First-principles data

## Si-rich a-SiN:H (13% H) containing one added Co atom, charge 0, mean over cells' lowest sites
r²SCAN results
remark: this method missed its lab check; the glass is a bond-switching model
shortest Co–X distance (X = any atom): 1.75 angstrom